First-principles data

At the HSEsol level, SrBiO2Br (#63) shows a theoretical band gap of 4.23 eV.
According to r2SCAN, Li3Al3Te2O12 (#146) has an E_form of -2.20 eV atom⁻¹.